Simulation summary

compound; system; theory; remark; common logarithm of the first-order rate constant (s⁻¹) at 200 °C; common logarithm of the first-order rate constant (s⁻¹) at 300 °C; common logarithm of the first-order rate constant (s⁻¹) at 400 °C
Si penetration into Ta(110); 1.6 Si atoms/nm², from its most stable site on the surface to that 2.15 to 4.3 Å deep; r²SCAN+rVV10 + harmonic transition-state theory on rescaled rev-vdW-DF2 geometries and vibrations; "not checked against measurements; the saddle leads to a state with a displaced host atom"; -33.5; -25.5; -19.9